Ag16Ta15TcO48 (space group P1) by r2SCAN → density 9.12 g/cm³, energy relative to competing phases 23 meV per atom, cohesive energy (E_coh) 6.00 eV/atom, D(EF) 0.00 per eV per atom
polar orthorhombic HfO2 (space group Pca2_1, #29) by r2SCAN → density 10.47 g/cm³, energy relative to competing phases 20 meV per atom, cohesive energy (E_coh) 7.80 eV/atom [experiment: HfO2 (monoclinic, P21/c): cohesive energy 7.6959 eV per atom (0 K); HfO2 (phase not stated): density 10 g/cm³]
ReFe15P64 (space group C2) by r2SCAN → density 4.39 g/cm³, energy relative to competing phases 43 meV per atom, cohesive energy (E_coh) 3.99 eV/atom
half-Heusler CuMgSb by r²SCAN+rVV10 → density 5.95 g/cm³, energy relative to competing phases -56 meV per atom, cohesive energy (E_coh) 3.24 eV/atom, D(EF) 0.11 per eV per atom